DFT results

WMoO<sub>6</sub> [Pc], Cl<sub>O</sub> (site 3 of 6), 8.33% Cl substitution; PBE; mean distance from the doped site to its 2 nearest neighbours 2.684 Å; change in volume per atom 15.47 %